Simulation summary

Q: What does PBEsol on HSE06 geometries give for a pair made of a substitutional oxygen impurity at the nitrogen site and a substitutional silicon impurity at the boron site in zincblende BN (+1 charge state, S = 1/2, symmetry close to Cs) (remark: this charge is never the stable one)?
A: The total boron spin population is 0.55 electrons, the total nitrogen spin population is 0.19 electrons, the total oxygen spin population is 0.11 electrons and the total silicon spin population is 0.15 electrons.